Relaxed structures from a DFT study of interstitial Pt in YAl3N4 (Cm)

They can include metastable forms and reference structures, such as a clean host or a free molecule. Learned potentials proposed many of the starting structures, and made any amorphous part.

A periodic cell (Al27N36PtY9, charge -4), relaxed in HSE06 with forces of up to 0.15 eV/Å left:
73
Lattice="0 -9.8123 0 9.1326 0 5.0285 -8.6343 -4.9061 5.0669" pbc="T T T"
Y 0.324 -6.499 0.196
N 2.248 -0.08 1.241
N -0.259 -8.248 1.294
N -0.135 -4.788 1.428
N -0.078 -1.773 1.367
Pt 2.67 -6.517 1.827
Al 1.34 -8.413 2.243
Al 1.614 -1.694 2.19
Al -1.592 -8.199 2.54
Al 1.396 -4.649 2.473
Al -1.492 -11.478 2.553
Al -1.542 -4.884 2.579
Al 4.654 -3.281 2.643
N 2.727 -3.202 2.727
N -4.675 -9.759 3.54
N -1.47 -9.825 3.518
N 5.079 -8.106 3.498
N -1.457 -6.573 3.533
N 4.994 -4.951 3.516
N 4.952 -1.614 3.547
N -1.49 -3.253 3.583
N -4.784 -3.408 3.706
N -4.727 -6.492 3.757
N 0.941 -11.385 4.049
Al -5.389 -11.421 4.088
N 0.953 -8.301 4.085
Al -5.582 -8.2 4.147
N 0.84 -4.841 4.25
Al -5.695 -4.958 4.337
Al 0.186 -6.581 4.52
Al 0.107 -9.845 4.645
Y 3.151 -8.106 4.632
Al 6.516 -4.908 4.586
Al 6.46 -1.756 4.626
Al 6.582 -8.049 4.651
Y 3.08 -4.888 4.678
Al 0.114 -3.182 4.67
Y 3.075 -1.696 4.73
Y -8.432 -8.225 5.004
Y -3.013 -9.84 5.112
Y -2.962 -6.542 5.141
Y -8.563 -5.006 5.097
Y -3.003 -13.044 5.182
N -4.445 -11.425 5.717
N 3.319 -9.771 5.999
N 3.286 -6.533 6.091
N 3.337 -3.296 6.132
N -2.075 -11.436 6.358
N -2.362 -4.906 6.374
N -2.594 -8.179 6.45
N 5.949 -8.129 6.458
N 0.063 -6.595 6.506
N 5.99 -4.922 6.479
N 5.991 -1.672 6.479
N 0.151 -9.764 6.593
N 0.226 -3.252 6.623
Al 4.992 -9.79 6.836
Al 4.94 -6.504 6.968
Al 4.989 -3.342 6.973
Al -0.632 -4.9 7.069
Al -0.855 -8.197 7.165
Al -0.548 -11.421 7.271
Al 1.949 -9.77 7.277
Al 1.85 -6.563 7.265
Al 1.975 -3.291 7.395
Al -3.435 -11.414 7.568
Al -3.091 -4.892 8.011
N 1.961 -8.154 8.189
N 2.005 -11.417 8.329
N 1.872 -4.959 8.315
N -1.408 -4.923 9.011
N -1.144 -11.392 9.146
N -1.278 -8.188 9.059

A periodic cell (Al27N36PtY9, charge +2, net moment 2 μB), relaxed in HSE06 with forces of up to 0.21 eV/Å left:
73
Lattice="0 -9.8123 0 9.1326 0 5.0285 -8.6343 -4.9061 5.0669" pbc="T T T"
Y 0.015 -3.229 0.044
Y 0.037 -6.629 0.104
N 0.122 -4.912 1.321
N 0.168 -1.526 1.441
N 0.205 -8.357 1.539
Al 2.074 -8.114 2.008
Al 2.04 -1.69 1.996
Al 1.837 -4.885 2.074
Al -1.554 -8.096 2.344
Al -1.58 -1.752 2.31
Al -1.394 -4.895 2.428
Al 0.27 -9.908 2.886
N -1.558 -9.836 3.061
N 4.663 -8.155 3.395
N -1.25 -6.546 3.394
N -1.281 -3.256 3.403
N 4.601 -1.626 3.444
N 4.716 -4.9 3.474
N 1.224 -11.326 3.828
N 1.366 -8.067 3.819
N 7.139 -9.804 3.941
N 1.231 -4.825 3.928
N -4.547 -9.797 4.042
N -4.623 -6.515 3.977
N -4.642 -3.26 3.964
N 7.221 -6.569 4.059
N 7.173 -3.207 4.061
Al 6.271 -8.157 4.439
Al 0.361 -6.455 4.42
Al 0.33 -3.194 4.431
Al -5.471 -11.421 4.504
Al -5.462 -8.168 4.506
Al -5.523 -4.89 4.456
Al 6.314 -4.898 4.526
Al 6.216 -1.624 4.472
Y 3.159 -4.876 5.024
Y -2.731 -13.056 5.07
Y 3.106 -11.359 5.087
Y -2.533 -9.79 5.058
Y 3.31 -8.18 5.134
Y -2.704 -6.541 5.066
Pt 0.636 -9.216 5.278
N -2.538 -11.417 6.421
N -2.578 -8.162 6.436
N 5.903 -8.108 6.419
N 3.306 -6.493 6.386
N -2.572 -4.897 6.384
N 3.275 -3.238 6.36
N 5.894 -1.683 6.424
N 0.088 -13.045 6.521
N -5.79 -11.393 6.51
N 3.39 -9.802 6.505
N -5.791 -8.207 6.518
N 0.088 -6.533 6.534
N -5.778 -4.902 6.5
N 5.977 -4.885 6.517
N 0.027 -9.813 7.045
Al 5.002 -6.479 7.134
Al -0.885 -4.874 7.131
Al 4.97 -3.277 7.112
Al 5.123 -9.816 7.194
Al -0.892 -11.486 7.276
Al -0.95 -8.106 7.3
Al -4.018 -11.396 7.522
Al -4.042 -8.194 7.544
Al 1.867 -6.535 7.52
Al -4.023 -4.904 7.521
Al 1.856 -3.248 7.521
Al 1.972 -9.8 7.696
N 1.971 -4.89 8.502
N 2.013 -11.466 8.595
N 2.035 -8.127 8.582
Y 0.439 -4.906 10.024

A periodic cell (Al27N36PtY9, charge +4), relaxed in HSE06:
73
Lattice="0 -9.8123 0 9.1326 0 5.0285 -8.6343 -4.9061 5.0669" pbc="T T T"
N -0.145 -1.657 1.201
N 0.14 -4.949 1.377
N 0.207 -8.16 1.524
Al 1.941 -4.864 1.902
Al 2.039 -8.293 1.993
Al 1.547 -1.671 1.964
Al -1.399 -11.461 2.532
Al -1.268 -4.864 2.543
Al -1.283 -8.209 2.578
Al -3.354 -6.506 2.598
N 5.022 -5.004 3.442
N -1.237 -9.827 3.515
N 4.952 -8.171 3.499
N -1.635 -6.541 3.528
N -1.252 -3.264 3.51
N 5.024 -1.683 3.501
N 1.352 -4.712 3.763
N 1.265 -1.665 3.835
N -4.621 -9.81 3.91
N 1.556 -8.468 3.889
N -4.718 -6.547 3.864
N -4.66 -3.3 3.862
Al -5.618 -8.223 4.17
Al -5.638 -4.88 4.181
Pt 1.388 -6.611 4.291
Al -5.468 -11.46 4.381
Al 0.394 -9.899 4.465
Al 0.361 -3.212 4.459
Al 6.558 -8.058 4.602
Al 6.515 -5.085 4.656
Al 6.59 -1.663 4.749
Y 3.256 -11.279 4.827
Y 3.36 -4.642 4.789
Y -8.485 -8.255 5.034
Y -8.485 -14.638 5.112
Y -8.42 -11.495 5.131
Y -2.745 -9.754 5.103
Y -2.782 -3.405 5.055
Y 3.794 -7.986 5.346
Al -1.496 -6.548 5.425
N 2.502 -6.329 5.78
N -6.122 -8.106 6.149
Y -4.334 -6.575 6.125
N -6.105 -5.037 6.169
N 3.409 -3.113 6.223
N -2.485 -11.509 6.331
N 3.442 -9.788 6.311
N -2.357 -7.988 6.303
N -2.382 -5.132 6.319
N 0.17 -9.881 6.442
N 0.175 -3.237 6.441
N -5.713 -11.476 6.451
N 6.037 -8.15 6.517
N 6.078 -4.915 6.546
N 6.061 -1.644 6.573
N -0.088 -6.547 6.722
Al -0.793 -11.474 7.106
Al 5.064 -3.252 7.078
Al 5.114 -9.889 7.151
Al -0.585 -8.283 7.163
Al -0.603 -4.815 7.178
Al 1.933 -3.184 7.347
Al 1.914 -9.865 7.357
Al 1.643 -6.494 7.386
Al -3.915 -11.498 7.484
Al -2.983 -8.261 8.01
Al -3.028 -4.884 8.026
N 1.918 -8.16 8.209
N 1.876 -4.863 8.271
N 2.046 -11.424 8.419
N -1.389 -14.664 9.031
N -1.182 -11.474 9.05
N -1.383 -8.278 9.025

A periodic cell (Al27N36PtY9, charge -1, net moment 1 μB), relaxed in HSE06:
73
Lattice="0 -9.8123 0 9.1326 0 5.0285 -8.6343 -4.9061 5.0669" pbc="T T T"
N 0.219 -8.153 1.159
N 0.197 -4.862 1.177
N 0.229 -1.756 1.288
Al 2.002 -8.121 1.817
Al 2.046 -4.861 1.776
Al 2.072 -1.525 1.856
Al -1.426 -8.146 2.145
Al -1.481 -4.847 2.144
Al -1.503 -1.584 2.175
Al 4.575 -3.276 2.525
N -1.268 -9.769 3.078
N -1.307 -6.477 3.053
N -1.32 -3.216 3.128
Al 0.485 -3.092 3.12
N 4.674 -8.196 3.419
Al 0.454 -6.342 3.504
N 4.538 -4.927 3.515
N 1.331 -4.707 3.533
N 4.577 -1.61 3.475
N 1.37 -8.038 3.615
N 1.357 -1.507 3.646
Al 0.424 -9.696 3.833
N -4.368 -9.801 4.036
N -4.344 -6.527 4.047
N -4.373 -3.268 4.028
N 7.057 -9.858 4.187
N 6.966 -6.55 4.186
N 6.929 -3.283 4.205
Al -5.259 -11.442 4.527
Al -5.257 -4.898 4.52
Al -5.241 -8.156 4.556
Al 6.211 -8.205 4.558
Al 6.109 -4.925 4.601
Al 6.137 -1.638 4.578
Y 3.042 -11.462 5.084
Y -2.385 -9.804 5.056
Y 3.196 -8.171 5.067
Y -2.356 -6.608 5.065
Y 2.938 -4.94 5.078
Y -2.406 -3.289 5.062
Pt 0.521 -7.53 5.577
N -2.472 -11.446 6.43
N 3.312 -9.817 6.408
N 3.402 -6.542 6.427
N -2.449 -4.956 6.426
N -5.658 -4.84 6.439
N 3.286 -3.312 6.401
N -5.656 -11.413 6.451
N 5.856 -11.433 6.503
N -2.591 -8.224 6.484
N 5.901 -8.184 6.484
N -5.676 -8.116 6.473
N 5.887 -4.88 6.514
Al 5.006 -3.27 7.149
Al 5.028 -9.798 7.166
Al 5.095 -6.527 7.171
N 0.093 -13.104 7.408
N 0.084 -6.638 7.407
Al -0.935 -11.472 7.485
Al -3.982 -11.439 7.55
Al -1.047 -8.299 7.509
Al -3.977 -4.909 7.522
Al -0.907 -4.922 7.472
Al 1.975 -13.103 7.72
N 0.098 -9.85 7.657
Al 2.003 -9.815 7.724
Al 2.078 -6.578 7.716
N 2.307 -11.468 8.618
N 2.325 -8.183 8.645
N 2.271 -4.941 8.637
Y 0.486 -8.189 9.817
Y 0.499 -11.409 9.854
Y 0.547 -4.949 9.981

A periodic cell (Al27N36PtY9, charge -2), relaxed in HSE06:
73
Lattice="0 -9.8123 0 9.1326 0 5.0285 -8.6343 -4.9061 5.0669" pbc="T T T"
N 0.25 -4.937 1.362
N 0.246 -1.592 1.362
N 0.04 -8.171 1.473
N 2.804 -3.262 2.344
Al 1.768 -4.897 2.433
Al 1.767 -1.628 2.43
Al -1.287 -4.908 2.47
Al -1.289 -1.618 2.471
N 2.788 -9.791 2.573
Al -1.424 -8.171 2.56
Al 1.54 -8.169 2.57
N 2.79 -6.545 2.577
Al 4.728 -9.772 2.662
Al 4.729 -6.57 2.661
Al 4.706 -3.264 2.656
Al -5.413 -8.156 3.38
N -4.357 -3.254 3.388
N -1.258 -3.263 3.424
N -1.376 -9.834 3.529
N -1.374 -6.504 3.527
N 5.024 -4.909 3.537
N 5.025 -1.619 3.536
N 5.04 -8.171 3.607
N -4.631 -9.821 3.67
N -4.623 -6.494 3.675
Al -5.452 -11.59 3.821
Al -5.451 -4.732 3.821
N 1.049 -11.428 4.194
N 1.051 -4.905 4.196
N 0.966 -8.167 4.312
Al 6.599 -4.927 4.474
Al 6.6 -1.593 4.475
Al 0.184 -9.83 4.646
Al 6.596 -8.167 4.564
Al 0.186 -6.504 4.644
Al 0.256 -3.261 4.579
Y 3.198 -8.166 4.783
Y 3.225 -4.956 4.798
Y 3.218 -1.57 4.79
Y -2.815 -13.076 5.025
Y -8.261 -11.508 5.078
Y -2.924 -9.824 5.108
Y -8.361 -8.17 5.076
Y -2.916 -6.517 5.109
Y -8.258 -4.833 5.079
Pt -5.647 -13.068 5.812
N 3.406 -3.26 6.085
N 3.405 -9.762 6.228
N 3.409 -6.579 6.238
N -2.582 -11.461 6.42
N -2.606 -8.172 6.406
N -2.584 -4.879 6.421
N 6.204 -4.919 6.362
N 6.203 -1.599 6.362
N 6.093 -8.166 6.497
N -0.011 -3.26 6.502
N -0.026 -9.814 6.566
N -0.029 -6.519 6.565
Al 5.234 -3.258 6.69
Al 5.184 -9.858 6.881
Al 5.19 -6.471 6.885
Al -0.866 -11.461 7.183
Al 1.787 -9.828 7.233
Al -0.887 -8.167 7.168
Al 1.783 -6.505 7.235
Al -0.867 -4.87 7.183
Al 1.818 -3.26 7.158
N 1.969 -11.455 8.122
N 1.969 -4.877 8.12
N 1.93 -8.166 8.207
N -1.128 -11.461 9.083
N -1.169 -8.166 9.065
N -1.126 -4.87 9.083

A periodic cell (Al27N36PtY9, charge -3, net moment 1 μB), relaxed in HSE06:
73
Lattice="0 -9.8123 0 9.1326 0 5.0285 -8.6343 -4.9061 5.0669" pbc="T T T"
N 0.213 -4.943 1.359
N 0.211 -1.608 1.359
N 0.009 -8.181 1.46
Al 1.732 -4.897 2.43
Al 1.731 -1.649 2.43
Al -1.467 -8.181 2.542
Al -1.332 -4.924 2.461
N 2.79 -3.272 2.534
Al -1.333 -1.624 2.462
N 2.764 -9.812 2.558
Al 1.514 -8.179 2.554
N 2.765 -6.546 2.56
Al 4.71 -9.785 2.653
Al 4.711 -6.578 2.652
Al 4.708 -3.274 2.664
N -4.377 -3.269 3.384
N -1.297 -3.274 3.416
N -1.413 -9.838 3.525
N -1.412 -6.522 3.522
N 5.026 -4.927 3.522
N 5.026 -1.622 3.525
N -4.661 -9.867 3.641
N 5.023 -8.181 3.586
N -4.659 -6.482 3.643
Al -5.475 -11.605 3.8
Al -5.475 -4.745 3.799
Al -5.516 -8.175 3.857
N 0.996 -11.431 4.185
N 0.996 -4.923 4.185
N 0.936 -8.178 4.291
Al 6.587 -4.941 4.479
Al 6.587 -1.602 4.479
Al 0.15 -9.834 4.642
Al 6.577 -8.178 4.554
Al 0.151 -6.521 4.641
Al 0.221 -3.272 4.565
Y 3.192 -4.925 4.742
Y 3.186 -1.617 4.741
Y 3.171 -8.176 4.766
Y -2.842 -13.088 5.019
Y -8.271 -11.516 5.069
Y -2.968 -9.83 5.097
Y -8.352 -8.181 5.06
Y -2.965 -6.531 5.097
Y -8.269 -4.847 5.07
Pt -5.678 -13.082 5.794
N 3.368 -9.811 6.148
N 3.368 -6.545 6.149
N 3.382 -3.271 6.088
N -2.6 -11.467 6.406
N -2.614 -8.181 6.401
N -2.602 -4.895 6.408
N 6.17 -4.943 6.358
N 6.17 -1.601 6.358
N 6.063 -8.178 6.465
N -0.036 -3.271 6.492
N -0.039 -9.823 6.56
N -0.04 -6.532 6.558
Al 5.209 -3.271 6.683
Al 5.101 -9.834 6.871
Al 5.102 -6.52 6.872
Al 1.795 -3.272 7.149
Al -0.879 -11.464 7.173
Al 1.808 -9.823 7.207
Al -0.892 -8.177 7.164
Al 1.807 -6.532 7.207
Al -0.879 -4.891 7.173
N 1.945 -11.463 8.108
N 1.943 -4.892 8.107
N 1.923 -8.177 8.151
N -1.139 -11.474 9.074
N -1.183 -8.177 9.059
N -1.138 -4.88 9.074

A periodic cell (Al27N36PtY9, charge -4), relaxed in HSE06 with forces of up to 0.13 eV/Å left:
73
Lattice="0 -9.8123 0 9.1326 0 5.0285 -8.6343 -4.9061 5.0669" pbc="T T T"
N 0.207 -4.944 1.372
N 0.207 -1.604 1.371
N -0.006 -8.178 1.456
Al 1.734 -4.885 2.435
Al 1.732 -1.655 2.439
Al -1.483 -8.18 2.547
Al 1.51 -8.174 2.54
Al -1.343 -4.931 2.469
Al -1.342 -1.616 2.469
N 2.768 -9.814 2.559
N 2.768 -6.54 2.56
Al 4.716 -9.788 2.656
Al 4.716 -6.573 2.653
N 2.787 -3.268 2.697
Al 4.711 -3.273 2.665
N -4.363 -3.274 3.387
N -1.3 -3.273 3.414
N -1.443 -9.832 3.541
N -1.443 -6.525 3.54
N 5.038 -4.929 3.526
N 5.036 -1.619 3.53
N -4.658 -9.913 3.578
N 5.032 -8.18 3.575
N -4.662 -6.448 3.584
Al -5.467 -11.608 3.766
Al -5.469 -4.749 3.766
Al -5.509 -8.184 4.021
N 0.973 -11.417 4.188
N 0.974 -4.934 4.186
N 0.919 -8.176 4.274
Al 6.586 -8.177 4.548
Al 6.603 -4.934 4.477
Al 6.603 -1.609 4.477
Al 0.219 -3.271 4.558
Al 0.128 -9.826 4.651
Y 3.161 -8.176 4.742
Al 0.129 -6.526 4.65
Y 3.183 -4.906 4.726
Y 3.177 -1.638 4.73
Y -2.832 -13.088 5.02
Y -8.254 -11.507 5.069
Y -3.042 -9.806 5.103
Y -8.312 -8.181 5.071
Y -3.039 -6.556 5.103
Y -8.256 -4.849 5.071
Pt -5.683 -13.087 5.773
N 3.364 -9.81 6.109
N 3.362 -6.543 6.109
N 3.387 -3.273 6.105
N 6.177 -4.942 6.347
N 6.178 -1.606 6.346
N -2.603 -11.454 6.398
N -2.578 -8.179 6.426
N 6.065 -8.179 6.445
N -2.605 -4.908 6.4
N -0.046 -3.272 6.485
N -0.018 -9.82 6.568
N -0.018 -6.535 6.566
Al 5.219 -3.273 6.683
Al 5.089 -9.835 6.848
Al 5.088 -6.524 6.851
Al 1.786 -3.273 7.146
Al -0.876 -11.451 7.165
Al 1.839 -9.807 7.21
Al -0.868 -8.177 7.172
Al 1.838 -6.549 7.21
Al -0.876 -4.903 7.165
N 1.942 -11.466 8.096
N 1.939 -4.891 8.099
N 1.95 -8.178 8.153
N -1.127 -11.473 9.068
N -1.159 -8.177 9.064
N -1.128 -4.881 9.069

A periodic cell (Al27N36PtY9, charge +4), relaxed in DD-RSH-CAM with forces of up to 0.13 eV/Å left:
73
Lattice="0 -9.8123 0 9.1326 0 5.0285 -8.6343 -4.9061 5.0669" pbc="T T T"
N 0.061 -8.336 1.321
N 0.066 -1.472 1.321
Pt -1.704 -9.807 1.378
N 0.149 -4.903 1.366
Al 1.959 -8.201 1.983
Al 1.959 -1.607 1.984
Al 1.857 -4.902 2.106
Al -1.303 -4.903 2.493
Al -0.531 -8.081 3.007
Al -0.531 -1.724 3.005
N 4.652 -8.181 3.308
N 4.653 -1.625 3.309
N 4.676 -4.904 3.394
N -1.14 -9.809 3.5
N -1.09 -6.457 3.572
N -1.09 -3.349 3.572
N -4.561 -13.028 3.932
N -4.777 -9.809 3.892
N 1.154 -8.16 3.912
N -4.561 -6.589 3.932
N 1.154 -1.644 3.913
N 1.438 -4.903 4.038
N 7.239 -9.807 4.217
Al -5.361 -4.903 4.261
Al 6.223 -8.151 4.356
Al 6.295 -4.901 4.396
Al 6.224 -1.653 4.357
Al -5.578 -11.453 4.471
Al -5.577 -8.166 4.47
Al 0.476 -6.388 4.642
Al 0.476 -3.417 4.641
Al 0.499 -9.809 4.744
Y -8.236 -4.901 4.841
Y -2.819 -9.81 4.934
Y 3.182 -8.178 4.931
Y 3.183 -1.635 4.931
Y 9.021 -6.562 5.084
Y -2.674 -6.524 5.089
Y 3.361 -4.9 5.142
Y -2.675 -3.284 5.089
Y 9.025 -3.242 5.082
N -2.58 -11.403 6.325
N 5.809 -11.243 6.298
N 3.042 -9.812 6.273
N 5.81 -8.375 6.298
N -2.582 -8.218 6.325
N 3.447 -6.665 6.342
N 3.445 -3.142 6.347
N -5.823 -4.903 6.389
N -5.859 -11.456 6.498
N -5.857 -8.162 6.499
N -2.458 -4.904 6.496
N 6.053 -4.903 6.513
N 0.05 -9.81 6.591
N 0.15 -6.54 6.563
N 0.151 -3.266 6.563
Al -0.915 -11.43 7.147
Al 4.714 -9.809 7.056
Al -0.916 -8.189 7.146
Al 5.124 -6.603 7.117
Al -0.751 -4.903 7.109
Al 5.122 -3.202 7.117
Al 1.959 -6.616 7.442
Al -4.036 -4.903 7.438
Al 1.957 -3.194 7.445
Al -4.055 -11.42 7.451
Al -4.055 -8.199 7.453
Al 1.777 -9.81 7.581
N 2.213 -4.906 8.224
N 1.911 -11.485 8.558
N 1.913 -8.137 8.556
N -1.484 -11.453 8.987
N -1.48 -8.163 8.986

A periodic cell (Al27N36PtY9, charge +3, net moment 1 μB), relaxed in DD-RSH-CAM:
73
Lattice="0 -9.8123 0 9.1326 0 5.0285 -8.6343 -4.9061 5.0669" pbc="T T T"
Y -0.11 -6.579 0.079
Y -0.106 -3.232 0.078
N 0.089 -8.344 1.346
N 0.101 -1.471 1.344
N 0.161 -4.906 1.36
Pt -1.816 -9.803 1.46
Al 1.974 -8.209 1.984
Al 1.976 -1.6 1.982
Al 1.867 -4.904 2.098
Al -1.277 -4.905 2.503
Al -0.475 -8.13 3.044
Al -0.473 -1.678 3.04
N 4.662 -8.187 3.277
N 4.663 -1.619 3.277
N 4.692 -4.904 3.385
N -1.052 -6.479 3.553
N -1.051 -3.33 3.551
N -1.007 -9.812 3.695
N -4.58 -13.028 3.927
N -4.781 -9.807 3.888
N 1.22 -8.146 3.934
N -4.581 -6.586 3.927
N 1.222 -1.659 3.935
N 1.439 -4.903 4.024
Al 6.242 -8.184 4.31
Al -5.402 -4.902 4.324
Al 6.243 -1.619 4.311
Al 6.305 -4.901 4.399
Al -5.582 -11.455 4.473
Al -5.582 -8.162 4.473
Al 0.5 -6.396 4.648
Al 0.5 -3.409 4.647
Al 0.563 -9.81 4.821
Y -2.801 -9.81 4.94
Y 3.238 -8.172 4.946
Y 3.239 -1.635 4.947
Y -2.667 -6.55 5.033
Y -2.665 -3.257 5.032
Y 3.352 -4.903 5.111
N -2.571 -11.403 6.326
N 5.73 -11.248 6.259
N 2.989 -9.81 6.277
N 5.729 -8.365 6.258
N -2.571 -8.218 6.325
N 3.399 -6.631 6.348
N -5.793 -4.902 6.4
N -2.506 -4.903 6.365
N 3.398 -3.176 6.35
N -5.847 -11.453 6.492
N -5.843 -8.167 6.494
N 6.05 -4.902 6.519
N 0.136 -6.535 6.557
N 0.136 -3.269 6.556
N 0.061 -9.809 6.656
Al 4.67 -9.807 7.055
Al 5.084 -6.595 7.107
Al -0.827 -4.902 7.106
Al 5.084 -3.207 7.107
Al -0.908 -11.433 7.155
Al -0.909 -8.184 7.154
Al -4.046 -11.425 7.44
Al -4.045 -8.195 7.441
Al -4.03 -4.903 7.389
Al 1.929 -6.595 7.464
Al 1.927 -3.213 7.465
Al 1.758 -9.81 7.615
N 2.177 -4.905 8.3
N 1.904 -11.49 8.574
N 1.906 -8.13 8.572
N -1.479 -11.459 8.996
N -1.478 -8.155 8.995
N -1.393 -4.901 9.011
Y 0.739 -4.906 9.852

A periodic cell (Al27N36PtY9, charge +2), relaxed in DD-RSH-CAM with forces of up to 0.13 eV/Å left:
73
Lattice="0 -9.8123 0 9.1326 0 5.0285 -8.6343 -4.9061 5.0669" pbc="T T T"
Y 0.09 -6.565 0.049
N 0.02 -4.88 1.32
N -0.028 -8.271 1.362
N 0.18 -1.549 1.413
N 2.795 -3.239 1.565
Pt 3.36 -7.589 1.943
Al 1.714 -4.83 2.07
N 2.859 -9.688 2.279
Al 1.792 -1.715 2.272
Al -1.342 -11.439 2.522
Al 1.29 -8.677 2.495
Al -1.464 -8.204 2.528
Al -1.398 -4.908 2.494
Al 4.759 -0.102 2.636
N -1.32 -9.834 3.549
N 4.869 -8.18 3.458
N -1.306 -6.544 3.464
N 4.916 -4.876 3.537
N -1.288 -3.288 3.485
N 4.811 -1.727 3.531
N -4.674 -9.764 3.83
N -4.638 -6.523 3.833
Al -5.439 -4.869 3.778
N -4.63 -3.209 3.815
N 1.23 -4.962 3.931
N 7.193 -6.563 3.975
N 1.172 -11.498 4.078
Al -5.591 -11.387 4.159
N 1.014 -8.247 4.218
Al -5.539 -8.148 4.309
Al 0.276 -6.547 4.527
Al 0.323 -3.338 4.499
Al 6.386 -1.67 4.526
Al 6.427 -8.269 4.603
Al 6.447 -4.784 4.633
Al 0.228 -9.893 4.687
Y 3.137 -8.203 4.883
Y 3.224 -4.927 4.924
Y 3.185 -1.641 4.999
Y -2.787 -13.102 5.107
Y -2.865 -9.875 5.116
Y -8.54 -8.116 5.102
Y -2.784 -6.572 5.072
N -6.061 -11.128 6.018
N 3.346 -9.782 6.287
N 3.337 -6.577 6.267
N 3.379 -3.31 6.307
N -2.315 -11.48 6.39
N -2.567 -8.218 6.398
N -2.582 -4.95 6.415
N 6.015 -8.196 6.492
N 0.048 -6.549 6.526
N 6.017 -4.9 6.522
N 0.115 -3.353 6.488
N 6.062 -1.611 6.487
N 0.111 -9.812 6.601
Al 5.045 -9.797 7.047
Al 5.06 -6.587 7.001
Al 5.11 -3.214 7.016
Al -0.633 -11.492 7.124
Al -0.872 -4.941 7.134
Al -0.871 -8.191 7.17
Al 1.839 -3.291 7.344
Al 1.869 -9.775 7.419
Al 1.823 -6.583 7.363
Al -3.968 -8.205 7.581
Al -3.099 -11.395 7.989
N 1.88 -11.469 8.314
N 1.962 -4.919 8.329
N 1.974 -8.159 8.425
N -1.395 -4.938 9.031
N -1.308 -8.144 9.068
Y 0.551 -4.942 10.021

A periodic cell (Al27N36PtY9, charge +1, net moment 1 μB), relaxed in DD-RSH-CAM with forces of up to 0.15 eV/Å left:
73
Lattice="0 -9.8123 0 9.1326 0 5.0285 -8.6343 -4.9061 5.0669" pbc="T T T"
N 0.048 -8.247 1.344
N -0.051 -4.861 1.316
N 0.102 -1.647 1.404
Pt 3.489 -7.155 2.088
Al 1.656 -4.815 2.054
Al 1.802 -1.73 2.141
Al 1.567 -8.6 2.259
Al -1.401 -8.219 2.502
Al -1.411 -4.913 2.526
Al -1.386 -1.678 2.507
N 4.839 -8.156 3.442
N -1.305 -9.85 3.508
N -1.251 -6.582 3.455
N -1.31 -3.3 3.536
N 4.716 -1.63 3.463
N 4.96 -4.795 3.581
N -4.671 -9.831 3.885
N 1.22 -4.948 3.912
N -4.72 -3.277 3.925
N 1.164 -8.293 4.046
N -4.651 -6.562 3.956
N 7.189 -6.537 4.012
N 1.226 -1.688 4.005
Al -5.636 -11.435 4.17
Al -5.535 -8.201 4.43
Al 0.345 -6.586 4.473
Al -5.561 -4.943 4.451
Al 0.334 -3.329 4.496
Al 6.322 -1.63 4.491
Al 0.298 -9.888 4.562
Al 6.382 -8.265 4.603
Al 6.446 -4.735 4.711
Y 3.223 -4.965 4.899
Y 3.191 -8.188 4.96
Y 3.182 -1.681 5.047
Y -2.829 -13.024 5.137
Y -8.561 -11.461 5.1
Y -2.81 -9.854 5.106
Y -8.573 -8.132 5.055
Y -2.73 -6.55 5.057
N -6.243 -11.079 5.959
N 3.369 -9.808 6.316
N 3.336 -6.562 6.311
N 3.35 -3.371 6.31
N -2.237 -11.422 6.414
N -2.568 -8.188 6.398
N -2.584 -4.904 6.387
N 0.158 -9.776 6.524
N 6.008 -8.2 6.524
N 0.081 -6.556 6.505
N 0.158 -3.373 6.495
N 5.995 -1.664 6.503
N -5.848 -8.213 6.574
N -5.882 -5.043 6.579
N 6.006 -4.911 6.593
Al -0.533 -11.479 7.099
Al 5.054 -9.828 7.089
Al -0.86 -8.177 7.145
Al 5.015 -6.554 7.118
Al -0.874 -4.928 7.126
Al 5.018 -3.31 7.12
Al 1.882 -9.774 7.413
Al 1.871 -6.566 7.447
Al 1.878 -3.385 7.414
Al -4.016 -4.944 7.528
Al -3.99 -8.171 7.563
Al -3.007 -11.303 8.017
N 1.838 -11.486 8.269
N 2.011 -8.191 8.443
N 1.98 -4.962 8.472
N -1.346 -8.099 9.048
N -1.423 -4.92 9.024
Y 0.492 -4.975 10.078
